First-principles data

According to SevenNet-0 (machine-learned potential), YScO4 in Cm (+1% biaxial strain in the (001) plane, other dimensions held) has an E_strain of 2.289 meV per atom and a mean in-plane stress σ_∥ (positive = tensile) of 2.964 GPa.